First-principles data

We ran rev-vdW-DF2 on solid Hf(C16H20)(BH4)2 (C16H20 has SMILES CC(C)(c1ccc[cH-]1)C(C)(C)c1ccc[cH-]1) (molecular crystal, space group P-1, 2 formula units per primitive cell, hypothetical packing copied from the Zr analogue) and found that its mean Hf-C bond length is 2.481 angstrom, its mean Hf-B bond length is 2.550 angstrom, its shortest intermolecular B···H distance is 2.75 angstrom, its shortest intermolecular C···H distance is 2.74 angstrom and its shortest intermolecular d(C···C) is 3.34 angstrom.